Computed values

According to RPA@r2SCAN, Al₂PdNi (P2₁, No. 4) has a formation energy referenced to the P213 phases of PdAl and NiAl of 4.045 meV per atom.